MACE-MPA-0 (machine-learned potential) predicts that Mn$_{3}$TiLa$_{2}$B$_{4}$ in C222 (remark: doubtful: the cell and its end members may not have kept one structure) has an energy of mixing from LaMn2B2 and LaTi2B2 in the I4/mmm structure of 22.45 meV/atom.
DFT-r2SCAN predicts that MnTiLaB$_{2}$ in F222 (remark: doubtful: it includes the strain energy of another functional's geometry) has an energy of mixing from LaMn2B2 and LaTi2B2 in the I4/mmm structure of 52.80 meV/atom.